Simulation summary

HfS<sub>5</sub> in Cmcm, no. 63 by HSE06 with spin-orbit coupling → topologically nontrivial band gap calculated with HSE06 0.00 eV